First-principles data

SrBi$_{2}$SnO$_{6}$ [R3], biaxial ε$_{∥}$ = -2.4%, (10$\bar{1}$0) plane
functional: DD-r2SCANH
calculated direct gap E$_{g}$,dir: 5.303 eV

Bi$_{2}$Si$_{3}$O$_{9}$ [P6$_{3}$/m], at p = 6 GPa
functional: DD-RSH-CAM
calculated direct gap E$_{g}$,dir: 6.328 eV

Mg$_{2}$SiO$_{4}$ [P$\bar{3}$m1], -2.4% biaxial (0001) strain at constant perpendicular cell length
functional: r2SCANh
calculated direct gap E$_{g}$,dir: 6.834 eV
observed: unstrained Mg2SiO4 (forsterite, Pnma): optical gap 7.5 eV (single crystal, onset of absorption, possibly excitonic, band gap may be higher, optical transmission)

CuTaF6 [P42/mcm]
functional: hybrid DFT (HSE06)
calculated direct gap E$_{g}$,dir: 3.800 eV
isotropic shear modulus μ (Hill approximation): 5.76 GPa
Hill-averaged Young's modulus: 16.37 GPa
elastic tensor component C$_{11}$: 61.58 GPa
elastic tensor component C$_{12}$: 22.46 GPa
elastic tensor component C$_{13}$: 22.96 GPa

Ba$_{2}$Bi$_{2}$O$_{7}$ [C2/m]
functional: DFT-PBEsol
calculated direct gap E$_{g}$,dir: 1.167 eV

BaSrZr$_{2}$As$_{4}$O$_{16}$ [C2/m], shear strain of +2.4% between the [010] and [001] directions
functional: DFT-PBEsol
calculated direct gap E$_{g}$,dir: 3.482 eV

C4H12CdI2N4Se4 [Fdd2]
functional: r2SCAN+D3(BJ)
calculated direct gap E$_{g}$,dir: 2.318 eV

BeP$_{2}$ [P2$_{1}$/c]
functional: PBEsol0
calculated direct gap E$_{g}$,dir: 2.435 eV

CI$_{4}$ [C2/c]
functional: B3LYP
calculated direct gap E$_{g}$,dir: 2.461 eV

AsS [C2/c], at p = 3 GPa
functional: TASK
calculated direct gap E$_{g}$,dir: 1.794 eV

Pb$_{2}$HfTiO$_{6}$ [P4/mmm]
functional: hybrid DFT (HSE06)
calculated direct gap E$_{g}$,dir: 2.867 eV

Ca$_{2}$NCl [R$\bar{3}$m], shear strain of +4.5% between the [1$\bar{1}$00] and [11$\bar{2}$0] directions
functional: LDA (VWN)
calculated direct gap E$_{g}$,dir: 2.114 eV

CsBe4As3 [P4/mmm], -3% uniaxial strain along [001]
functional: hybrid DFT (HSE06)
calculated direct gap E$_{g}$,dir: 1.287 eV
orientationally averaged effective hole mass (harmonic average): 0.268 m₀
strain energy E$_{s}$: 3.852 meV atom⁻¹
uniaxial stress (+ tensile, − compressive): -2.192 GPa

PF$_{3}$ [Ama2], biaxial ε$_{∥}$ = -0.75%, (100) plane
functional: HSE06+D3
calculated direct gap E$_{g}$,dir: 7.507 eV
orientationally averaged effective hole mass (harmonic average): 4.793 m₀
strain energy E$_{s}$: 0.492 meV atom⁻¹
mean in-plane stress σ$_{∥}$ (positive = tensile): -0.120 GPa

BTe [P$\bar{3}$m1], in the BSe lattice
functional: revM11
remark: doubtful: the step to a band edge, which was taken from another method's bands, may not hold here
calculated direct gap E$_{g}$,dir: 7.674 eV

GeSi4C4Sn [I-4]
functional: DFT (LDA)
calculated direct gap E$_{g}$,dir: 1.158 eV

K$_{2}$PbCl$_{4}$ [C2/m], biaxial ε$_{∥}$ = +1.6%, (001) plane
functional: r2SCANh
calculated direct gap E$_{g}$,dir: 4.442 eV

UO$_{2}$H$_{2}$ [R$\bar{3}$m]
functional: DD-RSH-CAM
calculated direct gap E$_{g}$,dir: 5.429 eV

In$_{6}$WO$_{12}$ [R$\bar{3}$]
functional: TPSS
calculated direct gap E$_{g}$,dir: 2.118 eV

BaMgSeSO$_{8}$ [R3], at p = 7.5 GPa
functional: DD-RSH-CAM
calculated direct gap E$_{g}$,dir: 9.405 eV

SrBi$_{2}$S$_{6}$ [P$\bar{3}$1m]
functional: hybrid DFT (HSE06)
calculated direct gap E$_{g}$,dir: 0.774 eV

C$_{8}$H$_{8}$OS$_{2}$ [P$\bar{1}$], biaxial ε$_{∥}$ = +0.5%, (001) plane
functional: HSE06+D3(BJ)
calculated direct gap E$_{g}$,dir: 2.861 eV
strain energy E$_{s}$: 0.044 meV atom⁻¹
mean in-plane stress σ$_{∥}$ (positive = tensile): 0.167 GPa

Mg$_{3}$Cd$_{2}$ZnS$_{6}$ [P3m1]
functional: hybrid DFT (HSE06)
calculated direct gap E$_{g}$,dir: 2.819 eV
orientationally averaged effective hole mass (harmonic average): 0.646 m₀

InGaPAs [Pm]
functional: hybrid DFT (HSE06)
calculated direct gap E$_{g}$,dir: 1.104 eV